Within hybrid DFT (HSE06), a free-standing 2D crystal of Li3Ga2FeS6 (remark: not the ground state) is found to have a net magnetization of 0.42 Bohr magnetons per atom. cubic IrMn3F12 (space group Im-3m) was studied in PBE+U, where its net magnetization equals 0.75 Bohr magnetons per atom. Within rSCAN, orthorhombic LiLaVAs2 (space group Pmmm) ((100) in-plane biaxial strain of +3.6%) is found to have a net magnetization of 0.49 Bohr magnetons per atom. B1 CrN was studied in DFT-PBE (remark: not the ground state), where its net magnetization equals 1.23 Bohr magnetons per atom. A free-standing 2D crystal of CoCl2 was studied in hybrid DFT (HSE06), where its net magnetization equals 1.00 Bohr magnetons per atom. Within DFT (LDA), tetragonal BiCrO3 (space group P4mm) (remark: not the ground state) is found to have a net magnetization of 0.59 Bohr magnetons per atom. Experimentally, BiCrO3 (C2/c) has a saturation moment per atom of 0.01 μB (in a saturating field, approximate weak net moment of antiferromagnet, below 120 K). Within LAK, cubic RuNi2Si (space group Fm-3m) (same cell size and shape as RuNi2Ge) is found to have a net magnetization of 0.65 Bohr magnetons per atom. Within DFT-PBE, trigonal Pd3AgCoIn (space group P3m1) is found to have a net magnetization of 0.36 Bohr magnetons per atom. Within DFT-PBEsol, tetragonal SrTi2ZrO6 (space group P4/mmm) (pressurized to 16 GPa) is found to have a net magnetization of 0.00 Bohr magnetons per atom. orthorhombic Re3Co5 (space group Pmm2) was studied in DFT-PBEsol, where its net magnetization equals 0.60 Bohr magnetons per atom. orthorhombic Co3PdB2 (space group Fmm2) was studied in WC, where its net magnetization equals 0.46 Bohr magnetons per atom. tetragonal Ba2MnCrO6 (space group P4/mmm) was studied in DFT (r2SCAN) (remark: not the ground state), where its net magnetization equals 0.50 Bohr magnetons per atom. hexagonal V5CoSb3 (space group P6_3/mcm) was studied in DFT-PBE, where its net magnetization equals 0.17 Bohr magnetons per atom. tetragonal BaMnSb2 (space group I4/mmm) (pressurized to 1 GPa) was studied in DFT-PBEsol, where its net magnetization equals 0.00 Bohr magnetons per atom. CuZn5O6 (space group P3m1) was studied in AM05 (remark: doubtful), where its net magnetization equals 0.04 Bohr magnetons per atom. Within optB88-vdW, hexagonal YVSe4 (space group P-6m2) (same cell size and shape as BiVSe4) is found to have a net magnetization of 0.16 Bohr magnetons per atom.